Simulation summary

formula, case, theory, remark, result
hexagonal lanthana, "La vacancy migration, -3 charge state", CCSD(T) embedded in RPA+, not checked against measurements, single-hop diffusion barrier at the shortest hop distance of 3.77 Å 2.14 eV
SiGe, "Sb migration by the interstitial mechanism, ordered zinc-blende, charge +1", r2SCAN, "In r2SCAN a form with the displaced host atom further from the guest, or the host further rearranged, lies up to 0.2 eV below the lowest compact form; In r2SCAN the search met a form with two or more host atoms on other elements' sites, 1.3 eV under the path's top", migration barrier in all three dimensions 0.99 eV
diamond-cubic carbon, "interstitial Fe diffusion, +1 charge state, unpaired electrons: 1", HSE06, -, migration barrier in all three dimensions 1.13 eV
silicon (Si), "migration of the O(Si)–V(Si) pair, -1 charge state, unpaired electrons: 1", r2SCAN, "The program warned of excitonic_instability at the lowest form or on the highest hop, so an electronic state may not be the lowest; In HSE06 the form with 3 unpaired electrons is 0.09 eV lower, and its own barrier is 2.28 eV", energy barrier for three-dimensional migration 1.73 eV; max. ETS over solute jumps 1.68 eV